Computed values

solid Pd(C11H11N2)(hfac) (C11H11N2 has SMILES Cc1cc(C)c(-c2ccccn2)[n-]1), molecular crystal, space group P21/c, 4 formula units per primitive cell, an ordered model of a disordered crystal; rev-vdW-DF2; average Pd-O bond distance 2.025 angstrom; average Pd-N bond distance 1.993 angstrom; closest approach of hydrogen atoms in different molecules 2.18 angstrom; closest intermolecular F···H contact 2.46 angstrom; closest intermolecular F···C contact 3.12 angstrom; closest intermolecular Pd···C contact 3.32 angstrom